| Crystal | Symmetry | System | Method | Remark | Result |
|---|---|---|---|---|---|
| (-111)-oriented hydroxylated monoclinic HfO2 with 2.3 terminal and 2.3 bridging OH per nm², after 4.6 per nm² of its OH were swapped for Cl | - | one impact of a neutral 25 eV Ar atom, θ = 0° from the surface normal, impact parameter b = 0.71 Å (Cl, height 1.5 Å) and 0.86 Å (Hf, depth 0.8 Å), T_slab = 0 K, depth = 0 at the topmost host atom, negative above | r2SCAN molecular dynamics | one trajectory, not a mean | depth of the incident particle at 38.7 fs -2.13 Å; depth of the incident particle at 50.7 fs -1.79 Å; depth of the incident particle at 78.4 fs -1.47 Å; depth of the incident particle at 107.6 fs -1.90 Å; depth of the incident particle at 151.7 fs -3.36 Å; depth of the incident particle at 179.3 fs -4.35 Å |
| bare Mo(110) | - | C atom (in C2H6Al; bonded to 3 H and Al) of the adsorbed product of the step AlHMe2 → AlMe2* + H*, coverage 0.89 per nm² | PBEsol ΔSCF on r2SCAN+rVV10 geometries | not checked against measurements; the product may have lower forms | core-level C 1s binding-energy shift (relative to C bonded to 3 H and Al in gaseous AlHMe2, after adding the adsorbate-free surface's work function) -1.61 eV |
| amorphous SiO2 with a surface OH density of 4.1 nm⁻² | - | N atom (in a molecule with no bond to the surface; bonded to H and 2 C; accepting an H bond from O) of intact adsorbed HNEtMe, coverage 0.69 × 10¹⁴ cm⁻² | r2SCAN on r2SCAN+rVV10 geometries | one small patch, and a learned potential made the glass; the surface is metastable, as it has a lower form; at best metastable, as a reacted form is lower | Bader effective charge of nitrogen in the ground state -1.16 e; Bader charge of N with the core hole (hole charge included) -1.17 e; adsorbate's uptake of Bader electrons in response to core ionisation (overstates the charge transfer) 0.15 |
| cubic gallium monoarsenide | F-43m | Au_Ga at the Ga core of the perfect 60° dislocation, Burgers vector 1/2⟨110⟩, line along ⟨110⟩, glide plane (111), core structure: glide set, with a 5/7 ring and a single period, one defect per 16.0 Å of line | DFT (r2SCAN) | not checked against measurements; includes the potential of a charged line, which depends on the cell | (0/-2) transition level above the bulk valence band maximum for the defect at the dislocation core 0.36 eV |
| hexagonal AlTi2N | P63/mmc | vacancy-mediated migration of Mg, substitutional on the Al site, paired with V_Al | DFT (r2SCAN) | not checked against measurements | solute–vacancy binding energy (positive = attractive) -0.03 eV |
| beta-Si3N4 | P63/m | Se on N's site, charge -2, spin 1/2, on the N site with 3 Si at a mean 1.74 Å, about C1 symmetry, nucleus: Si with 3 N at 1.79 to 1.86 Å, 1 Se at 2.36 Å and 1 Si at 2.45 Å, 2.99 Å from the atom with the most spin | hybrid DFT (HSE06) | this charge is never the stable one; the isotropic part lacks core polarization | ²⁹Si A-tensor principal component of least magnitude -114 MHz; ²⁹Si A-tensor principal component of second-largest magnitude -118 MHz; silicon-29 hyperfine interaction along the principal axis of strongest coupling -146 MHz |
| hydrogen-covered (100) face of Si0.5Ge0.5 (2×1 phase, one H bound to each dimer atom) | - | band of the antisymmetric Si-C stretch of CH3 bonded to Si (mixed with the rock of CH3 bonded to Si; 2 modes per cell) at the reacting site after the step Si-H* + SiMe3(NMe2) → Si-SiMe3* + HNMe2, cell covering 1.2 square nanometres | DFT-PBEsol | one random arrangement of the alloy; the product may have lower forms | mean length of the bonds involved in the stretch 1.877 Å |
| GaN(0001) surface with Cl at three-quarter coverage with respect to the top Ga layer | - | one impact of a neutral 35 eV Ar atom, θ = 0° from the surface normal, impact parameter b = 1.42 Å (Cl, height 1.8 Å) and 0.16 Å (Ga, depth 0.1 Å), T_slab = 0 K, depth = 0 at the topmost host atom, negative above | r2SCAN molecular dynamics | one trajectory, not a mean | depth of the incident particle at 1 fs -5.22 Å; depth of the incident particle at 6 fs -4.57 Å; depth of the incident particle at 11 fs -3.92 Å; depth of the incident particle at 16.2 fs -3.28 Å; depth of the incident particle at 21.7 fs -2.64 Å; depth of the incident particle at 28 fs -2.02 Å |
| hydroxylated m-ZrO2(-111) at a bridging OH coverage of 4.5 nm⁻² | - | C atom (bonded to H, O and 2 C) of intact adsorbed AlMe2(OiPr), coverage 0.75 × 10¹⁴ cm⁻² | r2SCAN on r2SCAN+rVV10 geometries | a bond of the surface opens | Bader effective charge of carbon in the ground state 0.49 e; Bader charge of C with the core hole (hole charge included) -0.59 e; adsorbate's uptake of Bader electrons in response to core ionisation (overstates the charge transfer) 0.13 |
| 4H-SiC | P63mc | Ga on Si's site next to Ga on Si's site, 4H polytype, charge -1, spin 1/2, on the hexagonal site of Si and the hexagonal site of Si, about Cs symmetry, nucleus: Si with 4 C at 1.85 to 1.90 Å, 3.56 Å from the atom with the most spin, mean of 2 alike | hybrid DFT (HSE06) | - | Voronoi spin population of the atom -0.001 electrons; l = 0 projected spin population in the atom's PAW sphere -0.001 electrons; integrated p spin density inside the atomic PAW sphere -0.003 electrons; N_d↑ − N_d↓ in the atom's PAW sphere 0.003 electrons |
| H2O2 adsorbed on bare Ni(111) | - | coverage 1.20 per nm², reacted: split into 2 × OH (on Ni), 1 O-O bond opened | RPBE | the same calculation in r2SCAN+rVV10 missed its lab check; other products may be lower | ΔE_ads, reactive, from the gas phase (exothermic < 0) -3.27 eV |
| a single Ti adatom on monolayer WSe2 under 1.5% of biaxial tension | - | - | r2SCAN+rVV10 | - | nearest-neighbor Se distance at the saddle point of the minimum-barrier hop 2.69 Å; perpendicular height at the transition state for the most favourable hop, referenced to the clean surface's highest atom 2.11 Å; Bader charge at the transition state of the lowest-barrier hop 0.58 e; absolute value of the Hirshfeld-projected spin moment on the adatom, easiest-hop TS 3.05 Bohr magnetons |
| RhCl(PF3)2 adsorbed on CO-precovered Rh(211) with 7.3 CO per nm² | - | 1.78 nm² of surface per periodic cell | rev-vdW-DF2 | it may split as it lands | shortest adsorbate-surface Rh-Rh bond length 2.69 Å; minimum bond length from adsorbed-species chlorine to surface rhodium 2.36 Å; minimum bond length from adsorbed-species phosphorus to surface rhodium 2.52 Å; d(Rh–Cl) in the adsorbate 2.48 Å; longest Rh–P bond in the adsorbed species 2.29 Å; longest F–P bond in the adsorbed species 1.59 Å |
| clean InAs(110) surface | - | neutral O atom on As's site, cell cross-section 1.57 nm² parallel to the surface | r2SCAN+rVV10 | - | mean bond distance from O in the top atomic layer to neighbouring host atoms 2.16 Å; d_mean of the O–host bonds, O in the 2nd atomic layer 2.29 Å; average O–host bond length for O in the third atomic layer 2.30 Å; mean O-host bond length, fourth atomic layer 2.30 Å; average O–host bond length for O in the sixth atomic layer 2.30 Å |
| slab of Pca2_1 Hf0.5Zr0.5O2(111) in contact on both sides with the (111) surface of short-circuited platinum electrodes | - | 6 cation planes thick, ordered alloy, fcc Pt strained to fit the film, abrupt single-domain model, polarization counted from cubic fluorite, with Si in place of all the outermost cations at its top interface, polarized toward the top interface | PBEsol on r2SCAN+rVV10 geometries | not checked against measurements; an electrode reconstructed; rough, as the potential in the film isn't linear | out-of-plane electric field in the film (negative when opposite to the polarization) -2.7 MV/cm |
| hydroxylated anatase TiO2(001), with 4.7 terminal OH per nm² | - | reaction O-H* + TiI4 → O-TiI3* + HI (first ligand exchange), 1.28 nm² cell | r2SCAN+rVV10 | this method missed its lab check on barriers; a lower path may exist; the saddle may be that of another motion | activation energy referenced to an intermediate 1.16 eV; E_TS relative to separated reactants -0.44 eV; reverse barrier from an intermediate 1.27 eV; energetic span of the reaction path, desorption included (largest rise from any state to a later one) 1.50 eV |
| surface reaction NH3* → NH2* + H* on the (0001) face of ruthenium at an initial methylcyclopentadienyl (MeCp) coverage of 1.9 nm⁻² | - | 1.59 nm² of surface per periodic cell | harmonic transition-state theory on optB88-vdW//rev-vdW-DF2 | the same calculation in rev-vdW-DF2 missed its lab check on clean surfaces' barriers; any barrier to entering the layer is left out | log10 of the probability of reaction per impinging gas molecule at 300 °C, provided the layer does not block it -3.5 |
| ZrSiO4 | I41/amd | Ru on Si's site, with the pure elements as reservoirs | hybrid DFT (HSE06) | a hybrid suits this metal reservoir poorly; not checked against measurements | E_form (E_F at midgap) 8.43 eV; thermodynamically stable charge state at E_F = E_VBM + E_g/2 0.00 e; formation energy E_f of the defect with charge +2 for a Fermi level at the top of the valence band 4.68 eV; formation energy E_f of the defect with charge +1 for a Fermi level at the top of the valence band 6.01 eV; formation energy E_f of the defect with charge 0 for a Fermi level at the top of the valence band 8.43 eV; formation energy E_f of the defect with charge -1 for a Fermi level at the top of the valence band 12.10 eV |
| the reactant complex of the gas-phase protolysis RuClF(CO)3 + HF → RuF2(CO)3 + HCl | - | singlet | PBE0-D3(BJ)//ωB97X-D3(BJ) | not checked against measurements | ΔH_298 with respect to the isolated reactants -80.5 kJ mol⁻¹ |
| aqueous cleavage of the Si-C bond of Si(OH)2F-CH2SiH3 (a cluster model of SiC or SiCO) by OH⁻ with N(CH3)4⁺ | - | reactants plus 3 explicit H2O, preformed etchant complex conc. 1 M, associative mechanism | PBE0-D3(BJ)/SMD//B3LYP-D4 | this method missed its lab check | Gibbs free energy of the reactant complex relative to the separated reactants at 25 °C -29.0 kJ mol⁻¹; activation free energy from the separated reactants to the first transition state (Si–O bond formation) at 25 °C 31.8 kJ mol⁻¹; G_rel of the intermediate (adduct, 25 °C, separated reactants as reference) 1.1 kJ mol⁻¹; ΔG(isolated reactants → transition state 2) for Si–C cleavage accompanied by H transfer at 25 °C 89.4 kJ mol⁻¹; Gibbs free energy of the product complex relative to the separated reactants at 25 °C -92.7 kJ mol⁻¹ |
| a-GeO2 | - | one H2O molecule, at one cell's bottleneck, in a ring of 9 Ge and 9 O atoms, centred 2.26 Å from the nearest atom of the undisturbed glass, closest contact H to O 1.86 Å | r2SCAN+rVV10 | not checked against measurements; a learned potential made the glass; a lower path may be missing | permeation energy barrier ΔE_perm (top of the easiest pathway through the glass, with the free gas as zero) -0.19 eV; percolation barrier for diffusion through the glass, measured from the deepest site 0.76 eV; zero-point energy correction to the permeation barrier 0.11 eV |
| amorphous In-Ga oxide (In:Ga = 3:1) | - | O atom (bonded to 3 In and 1 Ga; 3.26 Å from the defect) at an O vacancy (charge 0; the missing O was bonded to 4 In; nearest metals In at 1.8 Å, In at 2.0 Å, In at 2.4 Å, In at 2.6 Å and In at 3.3 Å) | DFT (r2SCAN) | such values missed their lab check; a learned potential made the glass; it may ionize in a larger cell | ¹⁷O quadrupolar coupling constant C_Q 1.34 MHz; electric-field-gradient (EFG) asymmetry η 0.26 |
| amorphous InGaZnO4 | - | Ga atom (bonded to 4 O; 2.92 Å from the defect) at an O vacancy (charge +2; the missing O was bonded to 2 Ga and 1 Zn; nearest metals Zn at 2.1 Å, Ga at 2.4 Å, Zn at 2.9 Å, Ga at 2.9 Å and In at 3.1 Å) | LAK on r2SCAN geometries | such values missed their lab check; a learned potential made the glass | ⁷¹Ga quadrupole coupling C_Q (eQV_zz/h) 18.3 MHz |
| magnesium aluminium oxide spinel | Fd-3m | Co_{i} | G₀W₀@r2SCAN + r2SCAN relaxation energies | a lower state may be missing; less sure for a partly filled d or f shell; an unsure finite-size correction; the carriers may be the host's own; a charge may not be stable; the host's gap may be too narrow; not converged with the cell's size; not checked against measurements | E(+4/+3) - E_VBM 0.81 eV |